When Nb<sub>4</sub>MoGe<sub>3</sub> (C2/c, #15) is calculated with HSE06 hybrid DFT, the density of states N(E) averaged over approximately E<sub>F</sub> ± 0.4 eV is 0.460 states/eV per atom.
We ran HSE06 hybrid DFT on Y<sub>5</sub>Ge<sub>6</sub> (Cmmm, #65) and found that its density of states N(E) averaged over approximately E<sub>F</sub> ± 0.4 eV is 0.355 states/eV per atom.
When the point defect Au<sub>Pd</sub> (next to 2 In and 10 Pd) in Pd<sub>5</sub>In (R32, #155) (1 out of 20) is calculated with MS-B86bl (remark: doubtful), the density of states N(E) averaged over approximately E<sub>F</sub> ± 0.4 eV is 0.903 states/eV per atom.
We ran r2SCAN+rVV10 on Ti<sub>2</sub>IrPdCu<sub>2</sub>Al<sub>2</sub> (P-4m2, #115) and found that its density of states N(E) averaged over approximately E<sub>F</sub> ± 0.4 eV is 0.510 states/eV per atom.